Simulation summary

Calculations on F on O's site in a stack of amorphous HfO2 and amorphous SiO2 between TiN(001) electrodes with 1.7 more O per nm² (7.5 Å from the electrode's outer plane at interface 1 (with the amorphous HfO2), in the amorphous HfO2, at a site bonded to 3 Hf, 8.6×10¹³ per cm²) with LAK (remark: one site in one model) yield a defect charge state with E_F aligned to the electrode Fermi level of 1 e, a Bader electron transfer from the defect to the electrode of 0.44 and an atoms-in-molecules (AIM) net charge on the fluorine atom of -0.82 e.
Calculations on interstitial O in a TiN(001)/m-HfO2(010)/TiN(001) stack with an excess of 3.7 O per nm² (6.7 Å from the electrode's outer plane at interface 1, in the monoclinic HfO2, 9.4×10¹³ per cm²) with HSE06 (remark: one site in one model) yield a defect charge state with E_F aligned to the electrode Fermi level of -2 e, a Bader electron transfer from the defect to the electrode of -0.84, a length of the shortest bond formed by the O atom, with Hf of 2.100 Å and an atoms-in-molecules (AIM) net charge on the oxygen atom of -1.38 e.
Calculations on a V_O in a stack of (010) m-HfO2 between Mo(110) electrodes (9.1 Å from the electrode's outer plane at interface 2, in the monoclinic HfO2, at a site bonded to 4 Hf, 9.4×10¹³ per cm²) with HSE06 (remark: one site in one model) yield a defect charge state with E_F aligned to the electrode Fermi level of 0.00 e, a Bader electron transfer from the defect to the electrode of -0.01 and a minimum Hf-Hf distance across the vacant site of 3.37 Å.